Computed values

## Ti$_2$ZrSe$_5$Te (space group P3m1, no. 156)
rev-vdW-DF2 results
E$_{form}$: -1.14 eV per atom

## Hf2Ti4PdSb (space group Pm)
PBEsol results
E$_{form}$: -0.36 eV per atom

## V$_8$Ge (space group I4/mmm, no. 139)
r²SCAN+rVV10 results
E$_{form}$: -0.13 eV per atom

## FeRhPtAu5 (space group Pmm2)
PBEsol results
E$_{form}$: 0.10 eV per atom